| Crystal | Symmetry | Case | Theory | Remark | Result |
|---|---|---|---|---|---|
| GaTe | - | ultrathin sheet | HSE06 | - | theoretical smallest direct gap 2.758 eV |
| GaBN2 | No. 187 | - | r2SCAN+rVV10 | doubtful | hole mass (harmonic mean over directions) 0.506 m_e |